DFT results

tetragonal Sc2ZnSn [P4/mmm, tetragonal] | r2SCAN meta-GGA | Fermi-level density of states: 0.57 per eV per atom
tetragonal La2Cu3GaAl4 [P-4m2, tetragonal] | r2SCAN meta-GGA | Fermi-level density of states: 0.42 per eV per atom
tetragonal TaNb14Rh [P4/mmm, tetragonal] | r2SCAN meta-GGA | Fermi-level density of states: 1.05 per eV per atom
orthorhombic MnFe2 [Immm, orthorhombic] | r2SCAN meta-GGA | Fermi-level density of states: 0.67 per eV per atom
tetragonal ScNi4P3 [P4/mmm, tetragonal] | r2SCAN meta-GGA | Fermi-level density of states: 0.55 per eV per atom
NbRhAuZn [P4mm] | r2SCAN meta-GGA | Fermi-level density of states: 0.41 per eV per atom
monoclinic La4AsPTe2 [P2/m, monoclinic] | r²SCAN+rVV10 | Fermi-level density of states: 0.44 per eV per atom
monoclinic Rh3Te2 [P2_1/m, monoclinic] | r2SCAN meta-GGA | Fermi-level density of states: 0.39 per eV per atom
rhombohedral Mg2Co3MnS8 [R-3m, rhombohedral] | r2SCAN meta-GGA | Fermi-level density of states: 0.22 per eV per atom
tetragonal TmCu2Ge2 [I4/mmm, tetragonal] | r2SCAN meta-GGA | Fermi-level density of states: 0.19 per eV per atom
monoclinic ScPt3Ge2 [C2/m, monoclinic] | r2SCAN meta-GGA | Fermi-level density of states: 0.37 per eV per atom
tetragonal SrMg4Au5 [P4/mmm, tetragonal] | r2SCAN meta-GGA | Fermi-level density of states: 0.35 per eV per atom
MgSi [Pnma] | r2SCAN meta-GGA | Fermi-level density of states: 0.27 per eV per atom
triclinic Ag2Au5Zn4 [P-1, triclinic] | r2SCAN meta-GGA | Fermi-level density of states: 0.26 per eV per atom
tetragonal La2Pd5P2 [P4/mmm, tetragonal] | r2SCAN meta-GGA | Fermi-level density of states: 0.23 per eV per atom
trigonal Ba2PtIn6 [P-3m1, trigonal] | r2SCAN meta-GGA | Fermi-level density of states: 0.57 per eV per atom
Y3MgAu3In2 [Amm2] | r2SCAN meta-GGA | Fermi-level density of states: 0.50 per eV per atom
hexagonal Ba5Ga5As [P-6m2, hexagonal] | r2SCAN meta-GGA | Fermi-level density of states: 0.24 per eV per atom
monoclinic La2Y3Pt4 [P2_1/c, monoclinic] | r2SCAN meta-GGA | Fermi-level density of states: 0.77 per eV per atom
cubic AlCr2Te4 [Fd-3m, cubic] | r²SCAN+rVV10 | Fermi-level density of states: 0.34 per eV per atom
tetragonal Cs2RbCr2Cl7 [I4/mmm, tetragonal] | r²SCAN+U+rVV10 | Fermi-level density of states: 0.21 per eV per atom
orthorhombic CoIr3 [Pmmm, orthorhombic] | r2SCAN meta-GGA | Fermi-level density of states: 0.82 per eV per atom
tetragonal NbWPt14 [P4/mmm, tetragonal] | r2SCAN meta-GGA | Fermi-level density of states: 0.78 per eV per atom
hexagonal Mg3RhAu2In3 [P-62m, hexagonal] | r2SCAN meta-GGA | Fermi-level density of states: 0.29 per eV per atom